compound  space group  system  measured  functional  remark  result
Sn₂Ge₂SSe₃  R3̄m, No. 166  (0001) in-plane biaxial strain of +2.4%, no out-of-plane cell relaxation  -  DFT-PBEsol  -  ΔE vs. the undeformed cell 10.35 meV/atom; half-trace of the in-plane stress tensor (compression negative) 2.989 GPa
manganese iron nitride (MnFe₃N)  P4/mmm, No. 123  -  -  PW91  -  near-Fermi-level density of states (DOS, window half-width ≈ 0.2 eV) 0.930 states/eV per atom; spin polarisation of the electronic states near the Fermi level -39.34 %; maximum atom-resolved spin moment 2.967 μ_B
lithium tantalum niobium oxide (Li₂TaNbO₆)  R3̄, No. 148  (0001) in-plane biaxial strain of +3%, no out-of-plane cell relaxation  -  HSE06@PBE  -  calculated Eg (direct) 4.675 eV
Sc₂SeTe₂  -  sheet  -  DFT-r2SCAN  -  conduction band minimum below the vacuum level 5.0 eV
intermetallic RuIrCu₂Al₅  Pmm2, No. 25  -  -  DFT-PBEsol  -  total magnetic moment per atom 0.1 μ_B/atom
CsMgI₃ (cesium magnesium iodide)  P6₃/mmc, No. 194  with the lattice vectors of CsMnI₃  -  DFT-r2SCAN  doubtful  electron effective mass m* 0.57 m_0
intermetallic CoNiAl₂  P2/m, No. 10  +1.5% (010) biaxial strain  -  DFT-PBE  -  near-Fermi-level density of states (DOS, window half-width ≈ 0.2 eV) 0.681 states/eV per atom; average band velocity magnitude at EF 3.429 10⁵ m/s; spin polarisation of the electronic states near the Fermi level -39.97 %; maximum atom-resolved spin moment 0.838 μ_B; ΔE vs. the undeformed cell 4.156 meV/atom; half-trace of the in-plane stress tensor (compression negative) 3.789 GPa
Ta2O5  Cmmm  +1% biaxial strain in the (100) plane  -  DFT-PBEsol  -  maximum distance from Ta to its first-shell neighbors 2.215 Å; relative change in the (100) interplanar spacing -0.695 %
LuTaO₄ (lutetium tantalate)  Cmmm, No. 65  -  -  DFT-PBEsol  -  formation energy from the elements -3.3 eV per atom
sphalerite-type cadmium selenide  -  -  band gap = 1.7 eV (sphalerite, 300 K, direct)  DFT (LDA)  -  calculated Eg (direct) 0.418 eV
indium gallium aluminum phosphide (InGaAlP₃)  P3m1, No. 156  -  -  HSE06@PBE  -  calculated Eg (direct) 1.971 eV
InBNSb  R3m  -  -  PBE+D3(BJ)  -  calculated band-gap energy 0.0 eV